DFT (PBEsol) predicts that co-substituted orthorhombic HfO2 (space group Pbcn, No. 60) with 6.25% Y occupancy of the cation sites and 3.12% F occupancy of the anion sites (stress-free, one quasi-random Hf30Y2O62F2 cell) (remark: not checked against measurements) has a computed band gap (counting any defect levels) of 4.74 eV.